When Ti_V in C15 TaV2 (1/16 substitution) is calculated with MS-PBEl (remark: doubtful: it includes the strain energy of another functional's geometry), the substitutional energy is 0.77 eV.
When Al_Sn in SnS2 (stannic sulfide) (I-42d) (1/10 substitution) is calculated with GGA-PBEsol, the substitutional energy is -0.49 eV.
When As_Ge in GeHf (Fm-3m) (1/16 substitution) is calculated with rev-vdW-DF2 (remark: doubtful: it includes the strain energy of another functional's geometry), the substitutional energy is -0.85 eV.
When Pb_In (site 4 of 4) in AlAsIn4Sb4 (P1) (1/12 substitution) is calculated with GAM (remark: doubtful: it includes the strain energy of another functional's geometry), the substitutional energy is 0.61 eV.
When B_C in CGe3Si3Sn (Pmm2) (1/4 substitution) is calculated with GGA-PBEsol, the substitutional energy is -0.96 eV.
When Cl substituting for N in Hf3ZrCN3 (Pm-3m) (1 in 12) is calculated with GGA-PBEsol, the substitutional energy is 4.35 eV.
When Br substituting for S in Bi3Te2S (P-3m1) (1 in 6) is calculated with HSE06 hybrid DFT (remark: doubtful: it includes the strain energy of another functional's geometry), the substitutional energy is -0.25 eV.
When Mo substituting for W (site 1 of 2) in W3O8 (P2/c) (1 in 12) is calculated with r2SCAN meta-GGA (remark: doubtful: the cells may be in different spin or electronic states, so their differences needn't come from the stated change), the substitutional energy is -1.02 eV.
We ran r2SCAN+SOC on Pt_Ir in Ga4IrPd3Y2 (P-4m2) (1/4 substitution) (remark: doubtful: it includes the strain energy of another functional's geometry) and found that its substitutional energy is -0.51 eV.
We ran GGA-PBEsol on Lu_Pt in L12 Cu3Pt (1/8 substitution) and found that its substitutional energy is 0.27 eV.
When P substituting for As (next to 6 Ti) in TiNbCAs (P-6m2) (1 in 8) is calculated with r2SCAN meta-GGA, the substitutional energy is -0.37 eV.
When Na_Li in LiO3U (R3c) (1/8 substitution) is calculated with r2SCAN meta-GGA (remark: doubtful: it includes the strain energy of another functional's geometry), the substitutional energy is 0.63 eV.